Compound	Symmetry	Method	Result
Zr2Ta2Ge3	C2/m	DFT-PBEsol	formation energy per atom -0.45 eV per atom
Pd4Cu5	C2/m	PET-MAD-S 1.6 (machine-learned potential)	lowest optical-branch frequency at the BZ center (negative for an imaginary mode) 73.25 cm⁻¹
Ag7Cu	P4/mmm	HSE12s	density of states N(E) averaged over approximately E_F ± 0.2 eV 0.232 states/eV per atom
Mn4Pd8MgGaBi2	C2/m	DFT-HSE06	calculated band gap 0.00 eV